Calculated properties

## GeBiSbS$_4$, sheet
HSE06 hybrid DFT results
computed direct band gap: 1.714 eV

## PbGeSSe in R3m, no. 160
DFT (PBEsol) results
G$_{VRH}$: 23.65 GPa
polycrystalline Young's modulus (Hill): 61.37 GPa
elastic stiffness c11: 96.57 GPa
elastic stiffness c12: 28.80 GPa
elastic stiffness c13: 34.93 GPa